Simulation summary

Formula & Functional & Remark & Atomic adsorption energy with respect to the isolated atom (negative means binding) [eV] \\
\hline
individual nickel atom adsorbed on the (110) surface of tantalum under an equibiaxial compressive strain of 1.5% & r2SCAN+rVV10 & this method missed its lab check on metal adatoms & -4.984 \\